Within r2SCAN + transition-state theory, oxygen vacancy in amorphous gallium–zinc oxide (Ga:Zn atomic ratio 1:5) (remark: a learned potential made the glass; not checked against measurements) is found to have an inter-sample standard deviation of the diffusivity activation energy, charge state +2, between 100 and 400 °C of 0.17 eV.
interstitial H in amorphous In-Ga-Zn oxide (In:Ga:Zn = 5:1:6) was studied in HSE06 + transition-state theory with r2SCAN prefactors (remark: a learned potential made the glass; the activation energy is too high, to judge by measurements), where its inter-sample standard deviation of the diffusivity activation energy, charge state +1, between 100 and 400 °C equals 0.14 eV.